{"compound": "Hf2ZrTiSe8", "system": "chlorine at the selenium position (ClSe) (site 2 of 4) in a sheet, on 1 of 16 sublattice sites", "method": "DFT-LDA", "WF [eV]": 5.37}
{"compound": "cubic Sr2P (001) surface", "space_group": "Fd-3m", "system": "12.5 Å thick film", "method": "r2SCAN+D3(BJ)", "near-Fermi-level density of states (DOS, window half-width ≈ 0.2 eV) [states/eV per atom]": 0.468}
{"compound": "monoclinic BaLaNiBiO6", "space_group": "Cm", "system": "neutral vacancy on the oxygen sublattice (VO) (site 3 of 4), relative to the pure elements, supercell of 30 atoms", "method": "GGA-PBEsol", "remark": "doubtful", "defect formation enthalpy ΔHf [eV]": 1.70}
{"compound": "monoclinic Pd3AuTe8", "space_group": "C2/m", "system": "copper at the gold position (CuAu), on 1 of 4 sublattice sites", "method": "HSE", "substitution energy [eV]": 0.04}